Calculated properties

| Formula | Space group | Case | Method | Remark | Result |
|---|---|---|---|---|---|
| Fe5Co6Ga | Immm | neutral Fe-on-Co antisite (next to 6 Co, 6 Fe and 2 Ga), 24-atom cell, from the pure elements | r2SCAN+rVV10 | doubtful: it includes the strain energy of another functional's geometry | ΔEf 0.48 eV |
| Ru₂IrCuAl₂ | P4/mmm | - | r²SCAN | - | unit-cell edge length a 2.964 Å; unit-cell parameter c 8.965 Å |
| A15 Nb₃Au | - | - | WC | - | D(E) averaged from about 0.4 eV below to about 0.4 eV above EF 1.165 states/eV per atom |
| YPt₃As(100) slab | I4mm | t_film = 6.0 Å | r2SCAN+SOC | - | E_vac − EF 4.38 eV |
| ScIn₅N₆ | P3m1 | neutral indium monovacancy (site 4 of 5), 36-atom simulation cell, with respect to the elemental phases | WC | doubtful: it includes the strain energy of another functional's geometry | ΔEf 6.39 eV |
| 2H-WTe2 | P63/mmc | Sn substituting for W, 1 in 8 | rVV10 | - | theoretical E_LUMO − E_HOMO 0.000 eV |
| Co₂Ag(10-11) slab | P-3m1 | t_film = 4.5 Å | r²SCAN | - | E_vac − EF 4.50 eV |
| H₂InPO₅ | P-1 | - | HSE | - | theoretical minimum direct band gap 5.666 eV |